At the r²SCAN level, InRh5Y2Ge2 (P4/mbm) shows an ε_1 at 633 nm of -0.24 and an imaginary permittivity ε″ at 633 nm of 19.

At the r²SCAN level, PuPa2Ca3N6 (C2/m) shows a Pa–N nearest-neighbor distance of 2.26 angstrom, a Pu–N nearest-neighbor distance of 2.48 angstrom and a Ca–N nearest-neighbor distance of 2.51 angstrom.

According to HSE, Fe2Ca3Si3O12 (Ia-3d) has a highest Fe on-site moment magnitude within atom-centered spheres of 4.11 μ_B.

According to r2SCAN+U, columbite-type Ta2MnO6 has a splitting between the top valence band and the next same-spin band of 0.00 eV.